Computed values

Task: estimate the DFT-PBEsol result for BaPdTe in F-43m (remark: doubtful: the cell is unstable against strain in DFT).
Answer: elastic stiffness c11 105.1 GPa, elastic stiffness c12 30.50 GPa and elastic stiffness c44 -21.91 GPa

Task: estimate the DFT-HSE06 result for GaAl2BN4 in I-4 (at 4 GPa).
Answer: theoretical band gap E_g 4.38 eV